- Al$_4$As$_2$PSb (Cm, #8): PET-OMAD-S (machine-learned potential) (remark: without LO-TO splitting) maximum zone-center phonon frequency (no LO-TO splitting) 402 cm-1
- GaSi (I$\bar{4}$m2, #119): PBEsol density of states within about 0.2 eV of the Fermi energy 0.433 states/eV per atom, average electron speed at the Fermi level 11.47 10⁵ m/s
- CdZnSeTe (P3m1), +1.6% uniaxial strain along [11-20]: PBE+D3 lowest optical-branch frequency at the BZ center (negative for an imaginary mode) -55.27 cm-1
- titanium dioxide (Pnma, #62): PBEsol lattice parameter a 5.909 Å, b-axis lattice constant 3.719 Å, lattice parameter c 9.033 Å, calculated density 2.672 g/cm3, ⟨d$_{NN}$⟩ 1.825 Å, shortest Ti–neighbor distance in the first coordination shell 1.771 Å; vs experimental value: TiO2 (phase not stated): density 4.1 g/cm³
- ordered Ge$_{2.5}$Si$_{0.5}$N$_4$ (F$\bar{4}$3m, #216): SevenNet-0+D3(BJ) (machine-learned potential) lowest optical-branch frequency at the BZ center (negative for an imaginary mode) 139.9 cm-1
- ordered PbTe$_{0.5}$S$_{0.5}$ (R$\bar{3}$m, #166): PBEsol volume 29 Å^3/atom
- hexagonal sodium antimonide, (0001) in-plane biaxial strain of -0.8%: PET-OMAD-S (machine-learned potential) lowest optical-branch frequency at the BZ center (negative for an imaginary mode) 46.48 cm-1
- Ag$_2$AlLi (Fm$\bar{3}$m, #225): RPBE density of states within about 0.2 eV of the Fermi energy 0.269 states/eV per atom, average electron speed at the Fermi level 12.21 10⁵ m/s
- cubic cesium antimonide (Fm$\bar{3}$m, #225), at 0.5 gigapascals: PBEsol m$_h$* (harmonic average over directions) 0.612 mₑ
- KLaRuO4 (I4mm): SevenNet-0 (machine-learned potential) E$_f$ -2.0 eV per atom
- ordered Ga$_{0.5}$Al$_{0.5}$P (P3m1, #156), at 0.5 gigapascals: SevenNet-l3i5 (machine-learned potential) volume 21 Å^3/atom
- Cl$_6$CoCr, two-dimensional (2D) nanosheet, uniaxial strain of +4% parallel to the shortest primitive vector, no Poisson relaxation: LDA magnetic moment 0.4 μB/atom